Simulation summary

According to HSE06 hybrid DFT, C7H14N2O4 in P-1 has a calculated band gap of 6.0 eV. According to r2SCAN meta-GGA, Ba2UO5 in C2/c has a calculated band gap of 2.4 eV.